- YbAuSb (space group P63mc), n-type carriers: r2SCAN + SOC (remark: The undoped crystal's own electrons and holes change the coefficient by 10 μV/K or more up to 10²¹ per cm³ at 300 K, up to 10²¹ at 600 K and up to 10²¹ at 900 K, and the second set's often at heavier doping and lower temperature too. Those values hang on the overlap, and on giving electrons and holes the same relaxation time. r2SCAN can close a real gap) (PF/τ)_max (300 K) 21 ×10¹⁰ W/(m K² s), (PF/τ)_max (600 K) 61 ×10¹⁰ W/(m K² s), (PF/τ)_max (900 K) 97 ×10¹⁰ W/(m K² s)
- D03 Cu3Al, n-type carriers: r2SCAN + SOC (remark: The undoped crystal's own electrons and holes change the coefficient by 10 μV/K or more up to 10²¹ per cm³ at 300 K, up to 10²¹ at 600 K and up to 10²¹ at 900 K, and the second set's often at heavier doping and lower temperature too. Those values hang on the overlap, and on giving electrons and holes the same relaxation time. r2SCAN can close a real gap) (PF/τ)_max (300 K) 0.00098 ×10¹⁰ W/(m K² s), (PF/τ)_max (600 K) 0.0051 ×10¹⁰ W/(m K² s), (PF/τ)_max (900 K) 0.0085 ×10¹⁰ W/(m K² s)
- ordered Mg0.5Zn0.5Te0.5Se0.5 (space group R3m), n-type carriers: HSE06 + SOC (PF/τ)_max (300 K) 3.9 ×10¹⁰ W/(m K² s), (PF/τ)_max (600 K) 14 ×10¹⁰ W/(m K² s), (PF/τ)_max (900 K) 32 ×10¹⁰ W/(m K² s)
- C6H8Cl2N2O2Zn (space group Pc), electrons: r2SCAN + SOC (remark: The electrons are so heavy that they may hop rather than move in bands, which the calculation assumes) (PF/τ)_max (300 K) 3.4 ×10¹⁰ W/(m K² s), (PF/τ)_max (600 K) 2.6 ×10¹⁰ W/(m K² s), (PF/τ)_max (900 K) 2.3 ×10¹⁰ W/(m K² s)
- scandium tantalate (space group C2/c), holes in the valence band: r2SCAN + SOC (PF/τ)_max (300 K) 14 ×10¹⁰ W/(m K² s), (PF/τ)_max (600 K) 26 ×10¹⁰ W/(m K² s), (PF/τ)_max (900 K) 33 ×10¹⁰ W/(m K² s)
- K2SrBe2F8 (space group R-3m), n-type carriers: r2SCAN + SOC (PF/τ)_max (300 K) 3.2 ×10¹⁰ W/(m K² s), (PF/τ)_max (600 K) 8.8 ×10¹⁰ W/(m K² s), (PF/τ)_max (900 K) 16 ×10¹⁰ W/(m K² s)
- CaZn(AsO4)F (space group C2/c), n-type carriers: HSE06 + SOC (PF/τ)_max (300 K) 2.7 ×10¹⁰ W/(m K² s), (PF/τ)_max (600 K) 7.4 ×10¹⁰ W/(m K² s), (PF/τ)_max (900 K) 13 ×10¹⁰ W/(m K² s)
- ordered In1.5Al0.5O3 (space group R-3), n-type carriers: r2SCAN + SOC (PF/τ)_max (300 K) 2.0 ×10¹⁰ W/(m K² s), (PF/τ)_max (600 K) 5.6 ×10¹⁰ W/(m K² s), (PF/τ)_max (900 K) 10 ×10¹⁰ W/(m K² s)